1. W2MoC3 (space group P-6m2): DFT (r2SCAN) lowest Γ-point phonon frequency excluding acoustic modes (imaginary reported as negative) 150.9 1/cm, phonon-limited basal-plane resistivity at 300 K 10.60 uOhm cm, c-axis ρe-ph at 300 K 13.44 uOhm cm, dimensionless electron–phonon coupling λel-ph 0.168, electron mean free path λ (300 K) 23.29 nm